First-principles data

formula  system  method  remark  result
non-crystalline Si3N4 with areal densities of 4.3 F and 4.3 NH per square nanometre  reaction RuO4 → RuO4* (in which the surface's N-Si bond parts), 1.16 nm² cell  HSE06-D3(BJ)//r2SCAN+rVV10  not checked against measurements; its edge-sharing tetrahedra may be unusually reactive; one patch of a glass that a learned potential made; the slab has a lower form  reaction energy (from the separated reactants to the adsorbed products) -0.69 eV
amorphous SiO2 with 4.1 OH per 100 Å² of surface  reaction [C2H2N3]* + HfCp(NMe2)3 → NMe2* + [C2H2N3]Hf(C5H5)(NMe2)2 (HfCp(NMe2)3 = (cyclopentadienyl)tris(dimethylamido)hafnium) at a full inhibitor layer of 1,2,4-triazole (bound by triazole + OH* → C2H2N3* + H2O; 3.4 per nm²), 1.45 nm² cell  HSE06-D3(BJ)//r2SCAN+rVV10  not checked against measurements; one patch of a glass that a learned potential made; the separated products may be too high; the slab has a lower form  reaction energy (from the separated reactants to the separated products) -0.71 eV
the reaction Co(Cp)* + H* → Co* + CpH* on Co/Si-terminated CoSi(100)  -  rev-vdW-DF2  this method puts whole depositions too far uphill  reaction energy (each species adsorbed separately) 1.49 eV
clean Cu(111) surface  reaction Hf(MeCp)2Me(OMe) → Hf(MeCp)2(OMe)* + Me* (Hf(MeCp)2Me(OMe) = methoxo(methyl)bis(methylcyclopentadienyl)hafnium) at a full inhibitor layer of acetic acid (bound by AcOH → C2H3O2* + ½ H2; 6.7 per nm²), 1.48 nm² cell  r2SCAN+rVV10  not checked against measurements; a product has no bond to the surface, and might desorb; the inhibitors move aside, over an unknown barrier  reaction energy (from the separated reactants to the adsorbed products) 0.79 eV
Cl-terminated Si(001)-(2×1) under −1.5% biaxial strain  reaction Ge (second layer) + Si (top layer) → Ge (top layer) + Si (second layer) (direct exchange between the top two layers; the two bonded atoms swap places directly, with no adatom or vacancy to help), 2.29 nm² cell  RPBE//r2SCAN+rVV10  not checked against measurements  reaction energy 0.28 eV
amorphous Al2O3 with 7.2 OH per 100 Å² of surface  reaction O-H* + Hf(NEtMe)4 → O-Hf(NEtMe)3* + HNEtMe (Hf(NEtMe)4 = tetrakis(ethylmethylamido)hafnium), 2.22 nm² cell  r2SCAN+rVV10  not checked against measurements; one patch of a glass that a learned potential made; the slab has a lower form  reaction energy (from the separated reactants to the adsorbed products) -1.98 eV; reaction energy (from the separated reactants to the separated products) -1.87 eV; desorption energy of the gaseous product 0.11 eV
reaction SiICH2CHCH2(a) → SiCH2CHCH2(a) + I(a) on PtSi(011), Si termination, b < a < c axis convention  -  rev-vdW-DF2  not checked against measurements  reaction energy (each species adsorbed separately) -0.23 eV
clean Ru(0001) surface  reaction HfCp2Cl2 → Hf(C5H5)2Cl* + Cl* (HfCp2Cl2 = dichlorobis(cyclopentadienyl)hafnium), 1.01 nm² cell  RPBE//r2SCAN+rVV10  not checked against measurements; other bonds change too  reaction energy (from the separated reactants to the adsorbed products) 0.62 eV
CCCHCHCC* → CCHCHCC* + C* on Mo(321)  -  optB88-vdW//rev-vdW-DF2  not checked against measurements  reaction energy (each species adsorbed separately) -0.19 eV
the reaction Mo(NH2)(Cp)* + H* → Mo(NH2)* + CpH* on Mo/N-terminated β-Mo2N(001)  -  optB88-vdW//rev-vdW-DF2  this method puts whole depositions too far uphill  reaction energy (each species adsorbed separately) 0.68 eV
clean W(110) surface  reaction [S]* + MoO2Cl2 → Cl* + [S]MoO2Cl* at a full inhibitor layer of butanethiol (bound by BuSH → C4H9* + S* + ½ H2; 2.7 per nm²), 1.48 nm² cell  rev-vdW-DF2//r2SCAN+rVV10  not checked against measurements  reaction energy (from the separated reactants to the adsorbed products) -0.62 eV; reaction energy (from the separated reactants to the separated products) 3.56 eV
the reaction SiHI2* → SiHI* + I* on Si-terminated tetragonal MoSi2(112)  -  r2SCAN+rVV10//rev-vdW-DF2  not checked against measurements  reaction energy (each species adsorbed separately) -0.57 eV
scission of surface-bound CH3NH2 into surface-bound CH3 and NH2 on the N/Ti termination of TiN(100)  -  r2SCAN+rVV10//rev-vdW-DF2  not checked against measurements  reaction energy (each species adsorbed separately) -0.01 eV
reaction Nb(N(CH3)2)2* + H* → Nb(N(CH3)2)* + HN(CH3)2* on Si-terminated NbSi2(10-12)  -  optB88-vdW//rev-vdW-DF2  this method puts whole depositions too far uphill  reaction energy (each species adsorbed separately) 0.44 eV
the reaction Rh(acac)* + H* → Rh* + Hacac* on Rh(111)  Hacac: acetylacetone (enol), acac: acetylacetonate  r2SCAN+rVV10//rev-vdW-DF2  this method puts whole depositions too far uphill; the slab's lower magnetic state isn't used  reaction energy (each species adsorbed separately) 0.26 eV
reaction Rh(cyclo[CCHCHCHCH])* → Rh* + cyclo[CCHCHCHCH]* on Si-terminated MnP-type RhSi(011) (axes b < a < c)  -  RPBE//rev-vdW-DF2  this method puts whole depositions too far uphill  reaction energy (each species adsorbed separately) 1.17 eV